First-principles data

DFT-r2SCAN run on Al2Se5 (space group C2/m, No. 12), 2D sheet, 4 layers finished: ionization energy = 5.5 eV
DFT-PBEsol run on UNi4Sn (space group F-43m, No. 216), neutral V_Ni, 24-atom cell finished: average DOS within approximately ±0.4 eV of the Fermi level = 1.481 states/eV per atom, degree of spin polarisation around E_F = 39.38 %, largest single-site spin moment (m_max) = 0.948 μB
DFT-HSE06 run on Ti2GaGe3, thin film exposing the (010) face, about 11 Å thick (on the ordered crystal's own axes), with Zr for the outermost Ti finished: WF = 4.4 eV
WC run on InAl4P3Sb2 (space group R3m), (11-20) surface, 4.1 Å film finished: conduction band minimum below the vacuum level = 3.5 eV
DFT-PBEsol run on Y4ZnGa3 (space group Imm2, No. 44), (100) surface plane, 6.0 Å film finished: surface energy σ = 1.3 J/m^2
DFT-r2SCAN run on Sc3InGa2N6 (space group Amm2, No. 38), neutral V_Sc (site 1 of 3), 24-atom cell finished: avg. 1NN radial relaxation around the defect (+ outward, − inward) = 0.124 Å, largest atomic shift in the host crystal = 0.260 Å
r2SCAN+rVV10 run on CsO3Cl (space group R3m, No. 160), (11-20) surface plane, 9.5 Å film finished: conduction band minimum below the vacuum level = 0.8 eV
DFT-PBEsol run on Zr8Se3S (space group Imm2, No. 44) (remark: doubtful: the average over energy may be far from the value at the Fermi level itself, and can even change the other way) finished: average DOS within approximately ±0.4 eV of the Fermi level = 0.603 states/eV per atom
DFT (LDA) run on SrPb2F6 (space group Immm, No. 71) finished: calculated energy gap = 4.3 eV
DFT-r2SCAN run on SnPtO4, 2D sheet finished: conduction band minimum below the vacuum level = 5.2 eV
DFT-HSE06 run on CsK2ScP2O8 (space group P-3m1, No. 164), neutral P_i, 28-atom cell finished: calculated largest spacing between adjacent energy levels near the Fermi level = 2.169 eV, calculated gap between the highest occupied and lowest unoccupied levels = 2.169 eV, total magnetization of the cell = 1 μB, largest single-site spin moment (m_max) = 0.176 μB
r2SCAN+rVV10 run on Ta2NbWS8 (space group Pmm2, No. 25) finished: average DOS within approximately ±0.4 eV of the Fermi level = 0.501 states/eV per atom
DFT-r2SCAN run on Hf2CrRh (space group P4/mmm, No. 123), (110) surface plane, 4.5 Å film finished: average DOS within approximately ±0.2 eV of the Fermi level = 0.750 states/eV per atom, degree of spin polarisation around E_F = -34.78 %, largest single-site spin moment (m_max) = 3.227 μB
r2SCAN+D3(BJ) run on MgZnGa (space group P-6m2, No. 187), (11-20) surface plane, 10.8 Å film finished: average DOS within approximately ±0.2 eV of the Fermi level = 0.354 states/eV per atom
DFT-HSE06 run on InGa4PAs4 (space group Imm2, No. 44) finished: calculated lowest direct band-gap energy E_dir = 1.290 eV
DFT-PBEsol run on In2GaAlAs4 (space group P3m1, No. 156), Cd_In (site 1 of 2), 1 in 8 finished: energy of substitution = 0.6 eV